DFT results

Task: estimate the PBEsol result for Cr substituting for Mo (site 1 of 4) in TaMo4CN4 in P3m1 (25% Cr).
Answer: a-axis lattice constant 2.852 Å, length of lattice vector c 13.81 Å, average nearest-neighbor distance at the 6-coordinate dopant site 2.079 Å and relative variation of the volume per atom -3.600 %